DFT results

* SnS-type Janus monolayer SnSiS$_2$ having Si–S atoms on the top face and Sn–S atoms on the bottom face, energy-minimized from a polar starting model: r2SCAN+rVV10 (remark: not checked against measurements; another form is lower than the polar one) shortest Sn-S distance (Sn with 5 neighbors) 2.58 Å, longest Sn-S distance (Sn with 5 neighbors) 3.47 Å, shortest Si-S distance (Si with 3 neighbors) 2.30 Å, longest Si-S distance (Si with 3 neighbors) 2.34 Å
* SnS2 (P-3m1), 1T polytype, in tension along [2-1-10], other stresses relaxed: r2SCAN+rVV10 (remark: past the first instability in r2SCAN+rVV10) shortest Sn-S distance (among the unstrained crystal's neighbours, at the highest stress) 2.38 Å, longest Sn-S distance (among the unstrained crystal's neighbours, at the highest stress) 2.92 Å